Calculated properties

- single O₂ molecule + free-standing graphene with an N-substituted divacancy (4 rim atoms replaced by N), at the transition state for permeation: r²SCAN+rVV10 (remark: the gas bonds to the opening on its way, and may stay there; the molecule splits and forms again on the way; the molecule can also react with the sheet) vertical distance from the center of mass (COM) to the sheet's midplane 0.01 angstrom, in-plane separation between the molecular center of mass (COM) and the center of the defect 1.15 angstrom, tilt angle of the molecule with respect to the normal of the sheet 0 deg, atoms-in-molecules (AIM) net charge of the molecule -0.90 e, nearest O–N distance (O in the molecule, N in the sheet) 1.37 angstrom, O–O bond length of the molecule 2.357 angstrom